DFT-r2SCAN gives a pair of substitutional ruthenium atoms on the Mo sublattice of molybdenum [Im-3m, no. 229] (cell with 108 lattice sites, actual separation 4.44 Å, nominal site separation 4.46 Å, 2 mutual host neighbours) a change in total relaxation volume on association of the two defects of 0.1 Å3, a largest displacement among the host lattice atoms of 0.05 Å, a Bader charge on Ru of -0.83 e, a minimum Ru-Mo distance of 2.74 Å and a displacement of Ru from the ideal lattice site of 0.01 Å.
DFT-r2SCAN gives the substitutional Co-F pair (both on Cu sites) in copper [Fm-3m, no. 225] (108 sites, pair separation 4.61 Å, site-to-site distance 4.37 Å, zero shared host neighbours) a change in total relaxation volume on association of the two defects of 0.0 Å3, a largest displacement among the host lattice atoms of 0.06 Å, a Bader charge on Co of 0.20 e, a minimum Co-Cu distance of 2.51 Å, a displacement of Co from the ideal lattice site of 0.01 Å and a Bader charge on F of -0.75 e.
DFT-r2SCAN predicts that the Mn-O pair (Mn on Co's site and interstitial O) in Co [Fm-3m] (108-site supercell, 3.98 Å apart, sharing 1 host neighbour, O beside 6 Co, parallel moments) has a change in total relaxation volume on association of the two defects of 0.1 Å3, a largest displacement among the host lattice atoms of 0.17 Å, a Bader charge on Mn of 0.49 e, a minimum Mn-Co distance of 2.43 Å, a displacement of Mn from the ideal lattice site of 0.05 Å and a Bader charge on O of -1.16 e.
DFT-r2SCAN predicts that the Ta_Ru + N_i defect complex in ruthenium metal [P63/mmc, no. 194] (supercell of 96 sites, pair distance 4.29 Å, 1 shared host neighbour, N with 6 neighbouring Ru) has a change in total relaxation volume on association of the two defects of 0.0 Å3, a largest displacement among the host lattice atoms of 0.14 Å, a Bader charge on Ta of 1.36 e, a minimum Ta-Ru distance of 2.65 Å, a displacement of Ta from the ideal lattice site of 0.01 Å and a Bader charge on N of -1.09 e.
DFT-r2SCAN gives the Al-F pair (Al on Ir's site and F off-centre on a vacant Ir site) in Ir [Fm-3m] (108-site supercell, 1.81 Å apart, on lattice sites 2.72 Å apart, sharing no host neighbours, F beside 2 Ir) a change in total relaxation volume on association of the two defects of 1.6 Å3, a largest displacement among the host lattice atoms of 0.14 Å, a Bader charge on Al of 2.29 e, a minimum Al-Ir distance of 2.59 Å, a displacement of Al from the ideal lattice site of 0.17 Å and a Bader charge on F of -0.79 e.
DFT-r2SCAN gives the interstitial-interstitial C–N complex in ruthenium aluminide [Pm-3m, no. 221] (CsCl type structure, 108-site supercell, 4.21 Å apart, sharing 1 host neighbour, C beside 2 Al and 4 Ru, N beside 2 Al and 4 Ru) a change in total relaxation volume on association of the two defects of 0.1 Å3, a largest displacement among the host lattice atoms of 0.43 Å, a Bader charge on C of -1.55 e, a minimum C-Al distance of 1.92 Å, a Bader charge on N of -1.71 e and a minimum N-Al distance of 1.82 Å.